{"formula": "densified non-crystalline SiO2", "case": "one H2 molecule, TS geometry at one supercell's bottleneck, ringed by 6 Si and 6 O atoms and centred 1.85 Å from the nearest atom of the empty host, with a closest H–O contact of 2.06 Å", "xc": "r²SCAN+rVV10", "remark": "the glass is a bond-switching model", "Bader charge of the molecule [e]": 0.01, "bond length in the molecule [Å]": 0.733, "largest displacement of an atom of the glass [Å]": 0.38, "strain energy of the glass [eV]": 0.27}
{"formula": "NH3-mediated Si–N bond cleavage in the Si(OH)3-N(SiH3)2 cluster model of SiN_x in water", "case": "3 extra explicit H2O, [etchant] = 1 M, associative pathway", "xc": "ωB97M-V/SMD//B3LYP-D4", "remark": "this method missed its lab check; ωB97M-V's Si-N barriers are far below those from measured etch rates", "gas-phase electronic part of the Gibbs energy barrier at 25 °C [kJ/mol]": 15.3, "continuum solvation part of the Gibbs energy barrier at 25 °C [kJ/mol]": 26.9, "zero-point part of the Gibbs energy barrier at 25 °C [kJ/mol]": 12.0, "thermal enthalpy part of the Gibbs energy barrier at 25 °C [kJ/mol]": -3.6, "entropic (-TΔS) part of the Gibbs energy barrier at 25 °C [kJ/mol]": 61.4}
{"formula": "Si-H bond oxidation by ClO⁻ in water (Si cluster model SiH(SiH3)2-H)", "case": "microsolvated by 3 additional H2O, c(etchant) = 1 mol/L, oxidation in multiple steps", "xc": "PBE0-D3(BJ)/SMD//B3LYP-D4", "remark": "this method missed its lab check", "Gibbs energy of the reactant complex relative to the separated reactants (25 °C) [kJ/mol]": 42.8, "Gibbs energy of the first transition state relative to the separated reactants (Si-O forms, 25 °C) [kJ/mol]": 53.8, "Gibbs energy of the intermediate relative to the separated reactants (adduct, 25 °C) [kJ/mol]": 50.8, "Gibbs energy of the second transition state relative to the separated reactants (H-O forms, Si-H breaks and O-Cl breaks, 25 °C) [kJ/mol]": 79.1, "Gibbs energy of the product complex relative to the separated reactants (25 °C) [kJ/mol]": -355.6}
{"formula": "Cu native-oxide surrogate, Cu2O(100) with 5.6 bridging OH per square nanometer", "case": "reaction [C4H9O3P]H* + Hf(NMe2)4 → [C4H9O3P]Hf(NMe2)3* + HNMe2 (Hf(NMe2)4 = tetrakis(dimethylamido)hafnium) at a full inhibitor layer of butylphosphonic acid (bound by BuPO3H2 + OH* → PC4H10O3* + H2O; 5.6 per nm²), less one molecule per cell,, 1.43 nm² supercell", "xc": "HSE06-D3(BJ)//r²SCAN+rVV10", "remark": "not checked against measurements; a surface atom is drawn up, over an unknown barrier; its electronic state is in doubt; other bonds change too; the reference layer relaxed to a lower form", "reaction energy (from the separated reactants to the adsorbed products) [eV]": 1.05, "reaction energy (from the separated reactants to the separated products) [eV]": 1.32}